{"formula": "Ba3MgPtO6 (barium magnesium platinum oxide)", "sg": "R-3c", "case": "p-type transport", "xc": "HSE06 with spin–orbit coupling", "remark": "The holes are so heavy that they may hop rather than move in bands, which the calculation assumes", "Seebeck coefficient at 300 K (doping 1e+18 per cm³) [μV/K]": 733, "Seebeck coefficient at 300 K (doping 1e+19 per cm³) [μV/K]": 534, "Seebeck coefficient at 300 K (doping 1e+20 per cm³) [μV/K]": 335, "Seebeck coefficient at 300 K (doping 1e+21 per cm³) [μV/K]": 132}
{"formula": "CdCl2-type CdBr2", "case": "p-type transport", "xc": "r2SCAN with spin–orbit coupling", "Seebeck coefficient at 300 K (doping 1e+18 per cm³) [μV/K]": 738, "Seebeck coefficient at 300 K (doping 1e+19 per cm³) [μV/K]": 540, "Seebeck coefficient at 300 K (doping 1e+20 per cm³) [μV/K]": 346, "Seebeck coefficient at 300 K (doping 1e+21 per cm³) [μV/K]": 169}
{"formula": "rutile GeO2", "case": "electrons in the conduction band", "xc": "r2SCAN with spin–orbit coupling", "Seebeck coefficient at 300 K (doping 1e+18 per cm³) [μV/K]": -324, "Seebeck coefficient at 300 K (doping 1e+19 per cm³) [μV/K]": -144, "Seebeck coefficient at 300 K (doping 1e+20 per cm³) [μV/K]": -39}
{"formula": "Cu2In2SiS6", "sg": "Cc", "case": "electrons", "xc": "r2SCAN with spin–orbit coupling", "remark": "The undoped crystal's own electrons and holes change the coefficient by 10 μV/K or more up to 10¹⁸ per cm³ at 900 K, and the second set's often at heavier doping and lower temperature too. Those values hang on the gap, and on giving electrons and holes the same relaxation time. r2SCAN usually makes a gap too narrow. HSE06 gives these bands a gap of 1.69 eV", "Seebeck coefficient at 300 K (doping 1e+18 per cm³) [μV/K]": -302, "Seebeck coefficient at 300 K (doping 1e+19 per cm³) [μV/K]": -129, "Seebeck coefficient at 300 K (doping 1e+20 per cm³) [μV/K]": -37}
{"formula": "AgCSO3F3", "sg": "R-3", "case": "electrons in the conduction band", "xc": "HSE06 with spin–orbit coupling", "Seebeck coefficient at 300 K (doping 1e+18 per cm³) [μV/K]": -546, "Seebeck coefficient at 300 K (doping 1e+19 per cm³) [μV/K]": -347, "Seebeck coefficient at 300 K (doping 1e+20 per cm³) [μV/K]": -152, "Seebeck coefficient at 300 K (doping 1e+21 per cm³) [μV/K]": -24}
{"formula": "FeRuP4 (iron ruthenium phosphide)", "sg": "P2/m", "case": "electrons in the conduction band", "xc": "r2SCAN with spin–orbit coupling", "remark": "The undoped crystal's own electrons and holes change the coefficient by 10 μV/K or more up to 10¹⁹ per cm³ at 600 K and up to 10²⁰ at 900 K, and the second set's often at heavier doping and lower temperature too. Those values, of which some even have their sign reversed, hang on the gap, and on giving electrons and holes the same relaxation time. r2SCAN usually makes a gap too narrow. HSE06 gives these bands a gap of 1.11 eV", "Seebeck coefficient at 300 K (doping 1e+18 per cm³) [μV/K]": -603, "Seebeck coefficient at 300 K (doping 1e+19 per cm³) [μV/K]": -405, "Seebeck coefficient at 300 K (doping 1e+20 per cm³) [μV/K]": -216, "Seebeck coefficient at 300 K (doping 1e+21 per cm³) [μV/K]": -77}
{"formula": "2H-GaP", "case": "p-type transport", "xc": "HSE06 with spin–orbit coupling", "Seebeck coefficient at 300 K (doping 1e+18 per cm³) [μV/K]": 457, "Seebeck coefficient at 300 K (doping 1e+19 per cm³) [μV/K]": 271, "Seebeck coefficient at 300 K (doping 1e+20 per cm³) [μV/K]": 117, "Seebeck coefficient at 300 K (doping 1e+21 per cm³) [μV/K]": 37}
{"formula": "AlAsS3", "sg": "C2/m", "case": "electrons in the conduction band", "xc": "HSE06 with spin–orbit coupling", "Seebeck coefficient at 300 K (doping 1e+18 per cm³) [μV/K]": -546, "Seebeck coefficient at 300 K (doping 1e+19 per cm³) [μV/K]": -350, "Seebeck coefficient at 300 K (doping 1e+20 per cm³) [μV/K]": -169, "Seebeck coefficient at 300 K (doping 1e+21 per cm³) [μV/K]": -37}